DFT results

| formula | symmetry | case | theory | remark | isotropic ²⁷Al hyperfine coupling a [MHz] | axial ²⁷Al hyperfine coupling b (A∥ = a + 2b) [MHz] |
|---|---|---|---|---|---|---|
| theta-Al$_2$O$_3$ | - | defect pair of substitutional Mg on the Al site and substitutional F on the O site (MgAl–FO), charge -1, spin 1/2, on the O site with 3 Al at a mean 1.83 Å and the Al site with 6 O at a mean 1.93 Å, about C1 symmetry, nucleus: Al with 6 O at 1.78 to 2.04 Å, 3.23 Å from the atom with the most spin | r²SCAN on HSE06 geometries | this charge is never the stable one; the isotropic part lacks core polarization | 79.0 | 2.63 |
| wurtzite AlN | P63mc | Zn on Al's site next to a vacancy of Al, charge 0, spin 1, about Cs symmetry, nucleus: Al with 4 N at 1.85 to 1.90 Å, 4.66 Å from the atom with the most spin, mean of 2 alike | r²SCAN on HSE06 geometries | the ground state is unsure; may be spin-contaminated; the isotropic part lacks core polarization | 14.6 | -0.55 |